isolated Mo atom adsorbed on 1L-WSe2 at +1.5% biaxial strain / rev-vdW-DF2 (remark: the same calculation in r2SCAN+rVV10 missed its lab check on barriers; a closer site of lower spin may have been missed) / hopping barrier along the easiest diffusion direction 0.129 eV
Ge adatom on Pd(111) / RPBE (remark: the same calculation in r2SCAN+rVV10 missed its lab check on barriers; the slab's magnetism may be an artefact) / hopping barrier along the easiest diffusion direction 0.198 eV
a single Fe adatom on monolayer MoSe2 / HSE06//r²SCAN+rVV10 (remark: the same calculation in r2SCAN+rVV10 missed its lab check on barriers; assumes that the spin changes freely along the path) / hopping barrier along the easiest diffusion direction 0.106 eV
a single Pd adatom on bare anatase TiO2(101) / rev-vdW-DF2 (remark: the same calculation in r2SCAN+rVV10 missed its lab check on barriers) / hopping barrier along the easiest diffusion direction 0.381 eV / hopping barrier in the direction with the second-lowest diffusion barrier 0.447 eV
Cr adatom on Ru(10-10) / RPBE (remark: the same calculation in r2SCAN+rVV10 missed its lab check on barriers; the slab's magnetism may be an artefact) / hopping barrier along the easiest diffusion direction 0.150 eV / hopping barrier in the direction with the second-lowest diffusion barrier 0.869 eV
adsorbed Pt monomer on ML 1T-PtS2 / rev-vdW-DF2 (remark: the same calculation in r2SCAN+rVV10 missed its lab check on barriers) / hopping barrier along the easiest diffusion direction 0.144 eV
a single Cr adatom on graphene / DFT (PBEsol) (remark: the same calculation in r2SCAN+rVV10 missed its lab check on barriers) / hopping barrier along the easiest diffusion direction 0.071 eV
Pb adatom on Nb(110) / RPBE (remark: the same calculation in r2SCAN+rVV10 missed its lab check on barriers) / hopping barrier along the easiest diffusion direction 0.148 eV
single Ir adatom supported on a MoTe2 monolayer sheet / rev-vdW-DF2 (remark: the same calculation in r2SCAN+rVV10 missed its lab check on barriers) / hopping barrier along the easiest diffusion direction 1.090 eV
isolated Ge adatom on Cl-terminated Si(100)-(2×1) (one Cl per dimer atom) / r²SCAN+rVV10 (remark: this method missed its lab check on barriers; a lower site may have been missed; the adatom is metastable, as it's lower once it enters or rearranges the surface; it may sink or react before it hops; may depend on the cell and k-mesh) / hopping barrier along the easiest diffusion direction 1.206 eV
Hf adatom on Os(0001) / r²SCAN+rVV10 (remark: this method missed its lab check on barriers) / hopping barrier along the easiest diffusion direction 0.463 eV
a single Ag adatom on Cu(111) under 1.5% of biaxial compression / DFT (PBEsol) (remark: not checked against measurements) / hopping barrier along the easiest diffusion direction 0.038 eV
V adatom on Ti(0001) / DFT (PBEsol) (remark: the same calculation in r2SCAN+rVV10 missed its lab check on barriers; the program warned about an electronic state) / hopping barrier along the easiest diffusion direction 0.062 eV
a single In adatom on bare RuAl(110) / rev-vdW-DF2 (remark: the same calculation in r2SCAN+rVV10 missed its lab check on barriers) / hopping barrier along the easiest diffusion direction 0.317 eV / hopping barrier in the direction with the second-lowest diffusion barrier 0.618 eV
Ga/TiN(100) (single adatom, bare surface) / r²SCAN+rVV10 (remark: this method missed its lab check on barriers) / hopping barrier along the easiest diffusion direction 0.390 eV
F adatom on Pt(111) / r²SCAN+rVV10 (remark: this method missed its lab check on barriers; the program warned about an electronic state) / hopping barrier along the easiest diffusion direction 0.170 eV
V/InP(110) (single adatom, bare surface) / DFT (PBEsol) (remark: the same calculation in r2SCAN+rVV10 missed its lab check on barriers; the adatom is metastable, as it's lower once it enters or rearranges the surface; it may sink or react before it hops; it lies within the top layers, so is no ordinary adatom; assumes that the spin changes freely along the path; functionals disagree on its spin) / hopping barrier along the easiest diffusion direction 1.099 eV
Co adatom on θ-TaN(0001) with 1 ML NH at the next N sites / r²SCAN+rVV10 (remark: this method missed its lab check on barriers; the search for paths was incomplete; the program warned about an electronic state; the slab's magnetism may be an artefact; an idealized termination) / hopping barrier along the easiest diffusion direction 1.062 eV
V adatom on Mo(110) / r²SCAN+rVV10 (remark: this method missed its lab check on barriers; functionals disagree on its spin) / hopping barrier along the easiest diffusion direction 0.410 eV
single Pt adatom on monolayer h-BN under 1.5% of biaxial tension / rev-vdW-DF2 (remark: the same calculation in r2SCAN+rVV10 missed its lab check on barriers) / hopping barrier along the easiest diffusion direction 0.744 eV
adsorbed Mn monomer on compressively strained Ta(110) (1.5%, biaxial) / r²SCAN+rVV10 (remark: not checked against measurements) / hopping barrier along the easiest diffusion direction 0.254 eV
a single Ta adatom on Ni(111) under 1.5% of biaxial compression / r²SCAN+rVV10 (remark: not checked against measurements) / hopping barrier along the easiest diffusion direction 0.106 eV
adsorbed Pt monomer on ML 1T-SnS2 / r²SCAN+rVV10 (remark: this method missed its lab check on barriers) / hopping barrier along the easiest diffusion direction 1.836 eV
a single Zn adatom on Ag(111) / DFT (PBEsol) (remark: the same calculation in r2SCAN+rVV10 missed its lab check on barriers) / hopping barrier along the easiest diffusion direction 0.074 eV